Computed values

Q: What does PET-MAD-S 1.6 (machine-learned potential) give for AuCd5Ga4 in R-3m?
A: The c44 is 9.64 GPa, the Voigt-Reuss-Hill Poisson ratio ν_VRH is 0.433, the longitudinal sound velocity v_l (polycrystalline) is 2.842 km s⁻¹, the S-wave velocity of the polycrystalline material is 0.975 km s⁻¹ and the Debye temperature (elastic) is 122.0 K.

Q: What does PET-MAD-S 1.6 (machine-learned potential) give for dihafnium selenide in P63/mmc?
A: The c44 is 89.17 GPa, the Voigt-Reuss-Hill Poisson ratio ν_VRH is 0.245, the longitudinal sound velocity v_l (polycrystalline) is 4.019 km s⁻¹, the S-wave velocity of the polycrystalline material is 2.335 km s⁻¹ and the Debye temperature (elastic) is 280.2 K.

Task: estimate the MACE-MPA-0 (machine-learned potential) result for Sc2Ag5 in I4/mmm.
Answer: c44 44.39 GPa and Voigt-Reuss-Hill Poisson ratio ν_VRH 0.352

Task: estimate the PET-OMat-S (machine-learned potential) result for Cr3Fe3Ge2 in R32.
Answer: c44 92.79 GPa, Voigt-Reuss-Hill Poisson ratio ν_VRH 0.293, longitudinal sound velocity v_l (polycrystalline) 5.796 km s⁻¹, S-wave velocity of the polycrystalline material 3.135 km s⁻¹ and Debye temperature (elastic) 456.8 K